Task: estimate the RPBE ΔSCF on r2SCAN+rVV10 geometries result for a surface Ti atom (bonded to H and 5 N; 0.1 Å below the adsorbate-free surface's top heavy atom; one of 4 alike) beside reacted trisilylamine (rearranged) on bare TiN(100) (coverage 0.86 per nm²) (remark: its lab check passed, but had no case like this; its calibration, in a metal, may not carry over; other products may be lower).
Answer: Ti 2p3/2 binding energy (referenced to the Fermi level, calibrated to one measured line) 454.72 eV

Q: What does RPBE ΔSCF on r2SCAN+rVV10 geometries give for a surface Ti atom (bonded to 8 Si, and to N of the adsorbate; 0.1 Å above the adsorbate-free surface's top heavy atom) beside intact adsorbed SiMe2(NMe2)2 on bare C54-phase TiSi₂(001) (adsorbate coverage of 0.64 per nm²) (remark: its lab check passed, but had no case like this; the thin slab distorts; the surface is metastable, as it has a lower form; its calibration, in a metal, may not carry over)?
A: The Ti 2p3/2 binding energy (referenced to the Fermi level, calibrated to one measured line) is 454.08 eV.

Task: estimate the r2SCAN ΔSCF result for a Ti atom (bonded to 5 N at 2.00 to 2.13 Å and 1 F at 2.17 Å; bonded to the added F; 4.1 Å into the electrode from the electrode's outer plane) at interstitial F (2.3 Å into the electrode from the electrode's outer plane) in a stack of amorphous HfO2 between TiN(001) electrodes with 5.2 more O per nm² (remark: atoms' shifts narrowly missed their lab check; one small model of the interface; the stack has a lower, rebuilt form; includes a wider rearrangement of the stack; atoms move off their sites; a lower structure may be missing).
Answer: Ti 2p3/2 binding energy relative to the Fermi level, calibrated to one measured line 454.96 eV and Ti 2p binding energy shift with respect to the average peak position within the electrode without the defect -0.10 eV